Simulation summary

PET-MAD-S 1.6 (machine-learned potential) run on AgCuIn4 (I422), (100)-oriented surface, 10.1 Å film finished: surface energy γ = 0.59 J/m²
PBEsol run on B20 CoGe, In incorporated on the Ge sublattice, 1 in 16 finished: calculated energy gap between occupied and unoccupied states = 0.000 eV
SevenNet-0 (machine-learned potential) run on ordered Sc0.5In0.5N (Pmmn), (010)-oriented surface, 9.1 Å film finished: surface energy γ = 0.64 J/m²
PW91 run on ordered Al0.5Ga0.5N (P3m1), neutral Al vacancy (site 2 of 2), 32-atom cell, from the pure elements (remark: doubtful: it includes the strain energy of another functional's geometry) finished: E_form = 9.19 eV
PBE+D3(BJ) run on MoSeTe (R3m), 2D sheet, 1 layer finished: energy of cleavage = 0.61 J/m²
PBE run on D022 NbPd3 (I4/mmm), (100)-oriented surface, 7.8 Å film finished: density of states within about 0.2 eV of the Fermi energy = 0.925 states/eV per atom
PBEsol run on Cd2ZnTe3 (C2) finished: average electron effective mass = 0.06 m_0
r2SCAN run on NbNiAl2 (I-4m2), (100)-oriented surface, 5.7 Å film (remark: doubtful: it includes the strain energy of another functional's geometry) finished: surface energy γ = 2.02 J/m²
LDA run on HfTaSe4 (C2/m) finished: calculated electronic band gap = 0.00 eV
PBEsol run on CaMnO3 (Pnma), (100)-oriented surface, 5.3 Å film (remark: not the ground state) finished: largest on-site spin moment = 2.179 μ_B
r2SCAN run on Nb5C2N3 (P-6m2), B incorporated on the C sublattice, 1 in 8 finished: density of states within about 0.4 eV of the Fermi energy = 0.442 states/eV per atom
PBEsol run on BaAu2 (P6/mmm), (11-20) surface, 4.8 Å film (remark: doubtful) finished: density of states within about 0.2 eV of the Fermi energy = 0.308 states/eV per atom
r2SCAN+D3(BJ) run on ordered GaSe0.5S0.5 (P3m1), 2D sheet, 3 layers (remark: doubtful) finished: E_vac − E_CBM = 3.68 eV
CHGNet 0.3.0 (machine-learned potential) run on lacunar spinel V4GaS8 (F-43m), (001)-oriented surface, 9.6 Å film finished: surface energy γ = 0.16 J/m²
PBEsol run on TiRu2Al (P4/mmm), Ag substituting for Ru, 6.25% Ag (remark: doubtful) finished: density of states within about 0.4 eV of the Fermi energy = 0.402 states/eV per atom
EAM (force field) run on Pd, (110)-oriented surface, 9.8 Å film finished: surface energy γ = 1.48 J/m²; vs experimental value: Pd (fcc, Fm-3m): mean surface energy = 2.1 J/m²